## the gas-phase reaction Al(OiPr)3 → AlH(OiPr)2 + Me2CO
PBE0-D3(BJ) results
remark: not checked against measurements
reaction enthalpy ΔH_r at T = 298 K: 177.8 kJ/mol
ΔrS(298 K, 1 bar): 202 J/(mol K)

## silyl-transfer reaction AlH(CH3)2 + Si2H6 → Al(SiH3)(CH3)2 + SiH4 in the gas phase
PBE0-D3(BJ)//ωB97X-D3(BJ) results
remark: not checked against measurements
enthalpy change of the reaction at 298 K: -3.5 kJ/mol

## the gas-phase protolysis SiCl(CH3)3 + HCl → SiCl2(CH3)2 + CH4
ωB97M-V//ωB97X-D3(BJ) results
enthalpy change of the reaction at 298 K: -99.7 kJ/mol
reaction free energy ΔG at 100 °C and 1 bar: -98.5 kJ/mol
reaction free energy ΔG at 200 °C and 1 bar: -97.9 kJ/mol
reaction free energy ΔG at 300 °C and 1 bar: -97.1 kJ/mol
reaction free energy ΔG at 400 °C and 1 bar: -96.2 kJ/mol

## gas-phase reaction Si(OCH3)3(CH2CH2CH3) + Si(OH)(CH3)(OSiH3)2 → Si(CH3)(OSiH3)2(OSi(OCH3)2(CH2CH2CH3)) + CH3OH, second reactant: a molecular model of a silanol beside a methyl; surface modeled: a low-k organosilicate
r²SCAN-D4//ωB97X-D3(BJ) results
remark: not checked against measurements
enthalpy change of the reaction at 298 K: -36.6 kJ/mol